Calculated properties

Compound & Space group & Functional & Remark & Cell volume per atom [Å³/atom] \\
\hline
Mo2Pd3Au3 & Pmmn & r²SCAN & doubtful & 16 \\